Calculated properties

* HfCuGeAs (P4/nmm): r²SCAN mean Bader atomic volume of hafnium 13.8 Å³, mean Bader atomic volume of copper 12.2 Å³, mean Bader atomic volume of germanium 18.8 Å³, mean Bader atomic volume of arsenic 20.6 Å³
* La2CoGe (P21/m): r²SCAN ε2^inter(3 eV) 13, ε2^inter(5 eV) 7.0
* HfFeCoB2 (I-4m2): r²SCAN nearest-neighbour B–B distance 1.79 angstrom, closest Co–B contact distance 2.17 angstrom, closest Fe–B contact distance 2.17 angstrom, closest Hf–B contact distance 2.55 angstrom
* NdPt3 (Pm-3m): r²SCAN ⟨q_Bader⟩(Nd) 1.66 e, ⟨q_Bader⟩(Pt) -0.55 e
* NdNi2In (Pmma): r²SCAN elastic stiffness C11 161 GPa, elastic stiffness C12 67.8 GPa, elastic stiffness C13 37.9 GPa, elastic stiffness C22 156 GPa, elastic stiffness C23 72.3 GPa, elastic stiffness C33 149 GPa
* SrSnS2 (P21/c): r²SCAN+rVV10 elastic stiffness C11 98.0 GPa, elastic stiffness C12 12.1 GPa, elastic stiffness C13 18.1 GPa, elastic stiffness C22 69.3 GPa, elastic stiffness C23 15.3 GPa, elastic stiffness C33 98.7 GPa
* ThAl4C4 (I4/m): r²SCAN first-order pressure coefficient of the electronic gap -3.2 meV/GPa, calculated dE_g/d ln V 0.56 eV, calculated logarithmic volume derivative of the minimum direct bandgap 0.10 eV, bulk modulus of elasticity 172 GPa
* Cu2ZnSnSeS3 (P1): r²SCAN bulk modulus B 74 GPa
* Sr4Ru6O18Cl (I23): r²SCAN partial DOS of Sr 4d states at EF per eV and Sr atom 0.014, partial DOS of Ru 4d states at EF per eV and Ru atom 0.66, partial DOS of Cl 3p states at EF per eV and Cl atom 0.004, partial DOS of O 2p states at EF per eV and O atom 0.096
* ThCr2Si2-type PrNi2As2 (I4/mmm): r²SCAN unscreened intraband plasma energy 4.45 eV, lowest of the three principal unscreened plasma energies 4.17 eV, first (lowest) plasmon energy 17.01 eV, Q_LSP (−ε′/ε″) at 633 nm 0.19, opaque-surface solar absorptance α_sol 45 %, luminous transmittance of a 10 nm thick film 36 %
* Hg2CrTa2Se6 (C2/m): r²SCAN+rVV10 electronic density of states N(EF) with SO coupling 0.23 per eV per atom
* Hf3RhGe3 (C2/m): r²SCAN closest Rh–Ge contact distance 2.40 angstrom, nearest-neighbour Ge–Ge distance 2.45 angstrom, closest Hf–Ge contact distance 2.72 angstrom
* vacancy-ordered double perovskite cesium hafnium chloride: r²SCAN+rVV10 VB1–VB2 splitting 0.00 eV
* FeRhAl2 (P4/mmm): r²SCAN plasma frequency 2.91 eV, rms Fermi velocity ⟨v_F²⟩^(1/2) 4.99 ×10⁵ m/s, ρ0 × λ 30.4 ×10⁻¹⁶ Ω m², minimum plasma frequency 2.70 eV, Drude plasma energy (maximum over directions) 3.30 eV, resistivity × MFP along the best axis 25.2 ×10⁻¹⁶ Ω m²
* YbSiN2 (P21/c): r²SCAN shifted to the HSE06 gap long-wavelength limit of the optical refractive index n∞ 2.34, optical permittivity ε_opt 5.48, n at 589 nm 2.50, optical anisotropy Δn in the long-wavelength limit 0.043, optical birefringence at 589 nm 0.065, Vd 8.3
* Pd5SnSe (P4/mmm): r²SCAN partial DOS of Pd 4d states at EF per eV and Pd atom 0.55, partial DOS of Sn 5s states at EF per eV and Sn atom 0.076, partial DOS of Sn 5p states at EF per eV and Sn atom 0.66, partial DOS of Se 4p states at EF per eV and Se atom 0.66
* LaFe2Si2 (I4/mmm): r²SCAN ε2^inter(3 eV) 12, ε2^inter(5 eV) 9.6
* BaPuBr4 (C2/c): HSE06 calculated Eg^dir 1.33 eV
* Mn5Fe (C2/m): r²SCAN (remark: metallic, and in good metals electrons carry most of the heat) K/μ 1.64, longitudinal speed of sound 4.88 km s⁻¹, shear wave velocity 2.83 km s⁻¹, vm 3.14 km s⁻¹, Debye temperature θD 393 K, amorphous limit of the lattice thermal conductivity 1.0 W/(m K)
* Sc2Ru5SnB2 (P4/mbm), Mössbauer signal from 99Ru nuclei: r²SCAN average Mössbauer isomer shift (IS) referenced to ruthenium metal -0.30 mm/s
* PdSn5As4 (I4/mmm): r²SCAN reflectance at a wavelength of 450 nm 76 %, reflectance at a wavelength of 550 nm 73 %, reflectance at a wavelength of 633 nm 72 %, reflectance at a wavelength of 650 nm 73 %
* CaZrZn17 (R3m): r²SCAN mean Bader atomic volume of calcium 13.5 Å³, mean Bader atomic volume of zirconium 17.1 Å³, mean Bader atomic volume of zinc 15.2 Å³
* K3Nd2TmSe6 (C2/m): r²SCAN+rVV10 closest Tm–Se contact distance 2.85 angstrom, closest Nd–Se contact distance 2.96 angstrom, closest K–Se contact distance 3.26 angstrom
* VIr3 (Pm-3m): r²SCAN ε2^inter(3 eV) 32, ε2^inter(5 eV) 10